DFT results

compound, space group, functional, remark, result
K3ScF6, P21/c, r2SCAN meta-GGA, -, energy above hull 0.0 meV/atom; cohesive energy 4.75 eV/atom; density 2.67 g/cm³
Sc2HfC2, No. 166, r2SCAN meta-GGA, elastically unstable, density 6.11 g/cm³
NbS2I2, P-1, r2SCAN+rVV10 shifted to the HSE06 gap, -, theoretical onset above band gap 0.32 eV; onset of direct absorption at 10 per μm 3.19 eV; direct absorption at 589 nm 0.00 per μm; efficiency of an ideal solar cell 0.5 μm thick by direct absorption 11.3 %
Ni5InSb, No. 123, r2SCAN meta-GGA, -, "electrons per atom (filled shells, Sb 5s) 1.6; band centre from the Fermi level (filled shells, Sb 5s) -10.46 eV; electrons per atom (filled shells, Sb 5p) 3.7; band centre from the Fermi level (filled shells, Sb 5p) -4.23 eV"